DFT results

DFT-PBEsol gives neutral antisite Co on the W sublattice (Co_{W}) in NiCo2W (#123) (32-atom cell, from the pure elements) a formation energy E_f of 0.8 eV.
OFR2 gives neutral antisite vanadium on the Fe sublattice in AuFe4V (#216) (24-atom cell, from the pure elements) (remark: doubtful: it includes the strain energy of another functional's geometry) a formation energy E_f of 0.0 eV.
DFT-PBEsol gives a neutral P monovacancy (V_{P}) (site 3 of 4) in Al3In3P4Sb2 (#1) (48-atom cell, from the pure elements) (remark: doubtful) a formation energy E_f of 2.7 eV.
DFT-PBEsol predicts that the neutral Li interstitial (Li_{i}) in Ga5In3P8 (#38) (32-atom cell, from the pure elements) has a formation energy E_f of 0.4 eV.
PET-MAD-S 1.6 (machine-learned potential) predicts that a neutral Ba monovacancy (V_{Ba}) (next to 5 Ag and 2 Cu) in CuAg3Ba4 (#25) (32-atom cell, from the pure elements) has a formation energy E_f of 1.8 eV.
DFT-HSE06 gives a neutral Pt monovacancy (V_{Pt}) (site 1 of 3) in Al3Pt4ScLa2 (#115) (30-atom cell, from the pure elements) (remark: doubtful: it includes the strain energy of another functional's geometry) a formation energy E_f of 2.3 eV.
DFT-r2SCAN predicts that a neutral In vacancy in AgCu3In (P-1) (30-atom cell, from the pure elements) has a formation energy E_f of 1.4 eV.
revTPSS gives a neutral N interstitial in La3PSe2 (P-3m1) (24-atom cell, from the pure elements) (remark: doubtful: it includes the strain energy of another functional's geometry) a formation energy E_f of -0.7 eV.
DFT-PBEsol predicts that the neutral Li interstitial (Li_{i}) in BiCoAsO5 (#2) (32-atom cell, from the pure elements) has a formation energy E_f of -1.3 eV.
PET-OMAD-S+D3(BJ) (machine-learned potential) predicts that a neutral Te vacancy (4-fold site) in Cd2HgTe3 (C2) (24-atom cell, from the pure elements) has a formation energy E_f of 1.7 eV.
TM predicts that a neutral H interstitial in Ti3Cu2Al (P4/mmm) (24-atom cell, from the pure elements) (remark: doubtful: it includes the strain energy of another functional's geometry) has a formation energy E_f of -0.4 eV.
DFT-r2SCAN gives a neutral Cl interstitial in KCdBiCl6 (P312) (27-atom cell, from the pure elements) a formation energy E_f of 0.8 eV.